{"formula": "NbVAu2", "sg": "P4/mmm, tetragonal", "case": "-1.5% isotropic strain within the (110) plane", "xc": "r²SCAN", "calculated bandgap energy [eV]": 0.00}
{"formula": "Ca2AuP", "sg": "Fm-3m, cubic", "xc": "PBEsol+D3", "calculated bandgap energy [eV]": 0.19}
{"formula": "Cs2SnBrCl3I2", "sg": "Fmm2, orthorhombic", "case": "under biaxial strain of +3% in the (100) plane, other dimensions fixed", "xc": "HSE06", "calculated bandgap energy [eV]": 2.02}
{"formula": "Si11C", "sg": "P3m1, trigonal", "xc": "HSE06", "calculated bandgap energy [eV]": 0.00}
{"formula": "ZrGaZn2", "sg": "I4/mmm, tetragonal", "xc": "r²SCAN", "calculated bandgap energy [eV]": 0.00}
{"formula": "Cr6Al2GaC3", "sg": "C2/m, monoclinic", "xc": "HSE06", "calculated bandgap energy [eV]": 0.00}
{"formula": "sodium metagallate", "sg": "I-42d, tetragonal", "xc": "r2SCAN+D3(BJ)", "calculated bandgap energy [eV]": 3.58}
{"formula": "trirutile zinc tantalate", "experiment": "ZnTa2O6 (Pbcn): band gap 4.36 eV", "xc": "WC", "calculated bandgap energy [eV]": 2.83}